With transition-state theory on r²SCAN+rVV10, we obtain for the reaction SiMe3(OMe) → C4H11OSi* + H* (by C-H scission; SiMe3(OMe) = methoxytrimethylsilane) on Ru (0001), bare (1.01 nm² cell, gas at 10 Pa) (remark: this method missed its lab check on sticking probabilities; assumes that the H is carried off) a log10 of the net rate per site in s⁻¹, ignoring competing reactions (150 °C) of 4.4, a log10 of the net rate per site in s⁻¹, ignoring competing reactions (250 °C) of 4.3, a log10 of the net rate per site in s⁻¹, ignoring competing reactions (350 °C) of 4.2 and a log10 of the net rate per site in s⁻¹, ignoring competing reactions (450 °C) of 3.8.
Calculations on the reaction O-H* + InMe3 → O-InMe2* + CH4 (InMe3 = trimethylindium) on amorphous SiO2 with 4.1 OH per nm² (1.45 nm² cell, gas at 10 Pa) with transition-state theory on ωB97M-V//r²SCAN+rVV10 (remark: r2SCAN+rVV10 missed its lab check on sticking probabilities; one patch of a glass that a learned potential made; the slab has a lower form) yield a log10 of the net rate per site in s⁻¹, ignoring competing reactions (150 °C) of 3.8, a log10 of the net rate per site in s⁻¹, ignoring competing reactions (250 °C) of 2.9, a log10 of the net rate per site in s⁻¹, ignoring competing reactions (350 °C) of 2.3 and a log10 of the net rate per site in s⁻¹, ignoring competing reactions (450 °C) of 1.9.
With transition-state theory on optB88-vdW//r²SCAN+rVV10, we obtain for the reaction TaCl5 → TaCl5* (between the inhibitors) at a full inhibitor layer of (dimethylamino)trimethylsilane (bound by SiMe3(NMe2) → SiC5H14N* + ½ H2; 2.0 per nm²) on W (110), bare (1.48 nm² cell, gas at 10 Pa) (remark: not checked against measurements; from a constrained structure, not a true saddle; the inhibitors move aside, over an unknown barrier; the top may be a constrained point on the way into the layer; with estimated vibrations) a log10 of the net rate per site in s⁻¹, ignoring competing reactions (250 °C) of -0.1, a log10 of the net rate per site in s⁻¹, ignoring competing reactions (400 °C) of -0.2 and a log10 of the net rate per site in s⁻¹, ignoring competing reactions (550 °C) of -0.2.
With transition-state theory on rev-vdW-DF2//r²SCAN+rVV10, we obtain for the reaction [C2H3O2]* + Mo(cht)(CO)3 → [C2H3O2]Mo(cht)(CO)2* + CO (Mo(cht)(CO)3 = tricarbonyl(cycloheptatriene)molybdenum) at a full inhibitor layer of acetic acid (bound by AcOH + OH* → C2H3O2* + H2O; 5.4 per nm²), less one molecule per cell, on a-Al2O3 with an OH site density of 7.2 sites/nm² (1.11 nm² cell, gas at 10 Pa) (remark: not checked against measurements; from a constrained structure, not a true saddle; one patch of a glass that a learned potential made; the reference layer relaxed to a lower form; the slab has a lower form; with estimated vibrations) a log10 of the net rate per site in s⁻¹, ignoring competing reactions (150 °C) of -15.3, a log10 of the net rate per site in s⁻¹, ignoring competing reactions (250 °C) of -12.8 and a log10 of the net rate per site in s⁻¹, ignoring competing reactions (350 °C) of -11.1.
Calculations on the reaction C4H10O3P* → C4H9* + HO3P* at a full inhibitor layer of butylphosphonic acid (bound by BuPO3H2 → PC4H10O3* + ½ H2; 5.4 per nm²) on Cu (111), bare (1.48 nm² cell) with transition-state theory on r²SCAN+rVV10 (remark: this method missed its lab check on layers' densities and losses; a higher saddle may lie on the way; a surface atom is also pulled from its site; faster ways of decomposing weren't searched; other bonds change too; the product can fall back, so it assumes a further step that takes 1 s; the products may lie far above their lowest places; with estimated vibrations) yield a log10 of the net rate per site in s⁻¹, ignoring competing reactions (150 °C) of -32.6, a log10 of the net rate per site in s⁻¹, ignoring competing reactions (250 °C) of -26.3, a log10 of the net rate per site in s⁻¹, ignoring competing reactions (350 °C) of -22.1 and a log10 of the net rate per site in s⁻¹, ignoring competing reactions (450 °C) of -19.1.
Calculations on the reaction N-H* + Ru(EtCp)2 → N-Ru(EtCp)* + EtCpH (Ru(EtCp)2 = bis(ethylcyclopentadienyl)ruthenium) at a full inhibitor layer of methanesulfonic acid (bound by MeSO3H + NH2* → CH3SO3* + NH3; 3.4 per nm²) on amorphous Si3N4 with 4.3×10¹⁴ cm⁻² NH2 and 4.3×10¹⁴ cm⁻² NH (1.16 nm² cell, gas at 10 Pa) with transition-state theory on HSE06-D3(BJ)//r²SCAN+rVV10 (remark: not checked against measurements; a higher saddle may lie on the way; its edge-sharing tetrahedra may be unusually reactive; one patch of a glass that a learned potential made; the slab has a lower form; with estimated vibrations) yield a log10 of the net rate per site in s⁻¹, ignoring competing reactions (150 °C) of -45.2, a log10 of the net rate per site in s⁻¹, ignoring competing reactions (250 °C) of -36.9 and a log10 of the net rate per site in s⁻¹, ignoring competing reactions (350 °C) of -31.2.
With transition-state theory on ωB97M-V//r²SCAN+rVV10, we obtain for the reaction HfCl4 → HfCl3* + Cl* at a full inhibitor layer of (dimethylamino)trimethylsilane (bound by SiMe3(NMe2) + H* → SiC3H9* + C2H7N; 2.5 per nm²), less one molecule per cell, on amorphous HfO2 with 6.7 OH per nm² (1.19 nm² cell, gas at 10 Pa) (remark: not checked against measurements; an unconfirmed saddle; in the adsorbed product the ligand only bridges to the surface; one patch of a glass that a learned potential made; the product can fall back, so it assumes a further step that takes 1 s; with estimated vibrations) a log10 of the net rate per site in s⁻¹, ignoring competing reactions (150 °C) of -2.8, a log10 of the net rate per site in s⁻¹, ignoring competing reactions (250 °C) of -2.1 and a log10 of the net rate per site in s⁻¹, ignoring competing reactions (350 °C) of -1.6.
Calculations on the reaction [C2H5O]* + HfCl4 → Cl* + [C2H5O]HfCl3 at a full inhibitor layer of ethanol (bound by EtOH + OH* → C2H5O* + H2O; 4.5 per nm²), less one molecule per cell, on hydroxylated monoclinic ZrO2(-111), with 4.5 bridging OH per nm² (1.33 nm² cell, gas at 10 Pa) with transition-state theory on optB88-vdW//r²SCAN+rVV10 (remark: not checked against measurements; no saddle was found; the products lie above the transition state; with estimated vibrations) yield a log10 of the net rate per site in s⁻¹, ignoring competing reactions (150 °C) of -9.6, a log10 of the net rate per site in s⁻¹, ignoring competing reactions (250 °C) of -4.1 and a log10 of the net rate per site in s⁻¹, ignoring competing reactions (350 °C) of -0.4.
With transition-state theory on r²SCAN+rVV10, we obtain for the reaction [Cl]* + Ru(EtCp)2 → EtCp* + [Cl]Ru(EtCp) (Ru(EtCp)2 = bis(ethylcyclopentadienyl)ruthenium) at a full inhibitor layer of trichloro(propyl)silane (bound by Si(nPr)Cl3 → SiC3H7Cl2* + Cl*; 1.7 per nm²), less one molecule per cell, on clean TiN(100) surface (1.78 nm² cell, gas at 10 Pa) (remark: not checked against measurements; no saddle was found; the products lie above the transition state; with estimated vibrations) a log10 of the net rate per site in s⁻¹, ignoring competing reactions (150 °C) of -36.9, a log10 of the net rate per site in s⁻¹, ignoring competing reactions (250 °C) of -26.7 and a log10 of the net rate per site in s⁻¹, ignoring competing reactions (350 °C) of -21.4.